Simulation summary

According to RPBE//rev-vdW-DF2, CH₂CHCHCCH₂* dissociation to CH₂CCHCCH₂* + H* at the (111) surface of molybdenum has a forward activation barrier from the adsorbed reactant of 0.58 eV and a transition-state energy relative to the gas-phase reactant of -1.56 eV. According to rev-vdW-DF2, the reaction SiH2CH3* → CH3* + SiH2* on Si-terminated Mo5Si3(110) (remark: this method missed its lab check) has a forward activation barrier from the adsorbed reactant of 1.75 eV. According to optB88-vdW//rev-vdW-DF2, the reaction CH₂CH* → CH₂* + CH* on Si-terminated PtSi(011) (axes b < a < c) (remark: the same calculation in rev-vdW-DF2 missed its lab check) has a forward activation barrier from the adsorbed reactant of 2.19 eV. At the RPBE//rev-vdW-DF2 level, the reaction TiCl3* → TiCl2* + Cl* on Si-terminated C49-TiSi2(021) (axes a < c < b) (remark: the surface itself rearranges) shows a forward activation barrier from the adsorbed reactant of 0.09 eV. At the rev-vdW-DF2 level, N₂H₄* dissociation to 2 NH₂* on the Ru(0001) surface covered with 5.9 NH per nm² (1.02 nm² cell) (remark: this method missed its lab check on clean surfaces' barriers) shows a forward activation barrier from the adsorbed reactant of 0.30 eV and a transition-state destabilization relative to the clean surface, both energies referenced to the gas (positive = less stable) of 0.43 eV. According to optB88-vdW//rev-vdW-DF2, the surface reaction CH₂CH* → CH₂C* + H* on the Si-terminated IrSi(011) surface (axes b < a < c) (remark: the same calculation in rev-vdW-DF2 missed its lab check) has a forward activation barrier from the adsorbed reactant of 1.36 eV. According to rev-vdW-DF2, H scission step SiHOC(CF₃)(CHC(CF₃)(O))* → SiOC(CF₃)(CHC(CF₃)(O))* + H* on the (211) facet of Ir (remark: this method missed its lab check; the saddle has no imaginary mode on a rigid slab; the saddle is mainly another motion than the bond's breaking) has a forward activation barrier from the adsorbed reactant of 0.00 eV. At the RPBE//rev-vdW-DF2 level, the reaction CO* → C* + O* on Al/Ni-terminated NiAl(110) precovered with 4.3 CO per nm² (0.94 nm² cell) shows a forward activation barrier from the adsorbed reactant of 2.07 eV, a reverse activation energy relative to the separately adsorbed products of 1.94 eV, a transition-state energy relative to the gas-phase reactant of 1.27 eV and a transition-state destabilization relative to the clean surface, both energies referenced to the gas (positive = less stable) of 0.16 eV. At the RPBE//rev-vdW-DF2 level, the reaction CH3CH2I* → CH3CHI* + H* on Cu(111) (remark: the reactant is unbound in this method, so this means little) shows a forward activation barrier from the adsorbed reactant of 1.81 eV. According to r2SCAN+rVV10//rev-vdW-DF2, the loss of one H atom from adsorbed CH₃CH₂CH₂ to the Ni/Si-terminated NiSi(111) surface, leaving CH₃CH₂CH* and H* (remark: the same calculation in rev-vdW-DF2 missed its lab check; the barrier may be too low, as DFT didn't follow the whole path) has a forward activation barrier from the adsorbed reactant of 1.35 eV. According to rev-vdW-DF2, the reaction HCl* → Cl* + H* on Si-terminated tetragonal MoSi2(112) precovered with 4.8 Si per nm² (1.24 nm² cell) (remark: this method missed its lab check on clean surfaces' barriers) has a forward activation barrier from the adsorbed reactant of 0.12 eV, a transition-state energy relative to the gas-phase reactant of -0.23 eV and a transition-state destabilization relative to the clean surface, both energies referenced to the gas (positive = less stable) of -0.17 eV. According to rev-vdW-DF2, the dissociation of SiHBr₃* into SiHBr₂* and Br* on the Si-terminated TiSi(210) surface (lattice parameters b < c < a) (remark: this method missed its lab check; it probably has a faster way to split) has a forward activation barrier from the adsorbed reactant of 0.13 eV and a transition-state energy relative to the gas-phase reactant of -1.67 eV.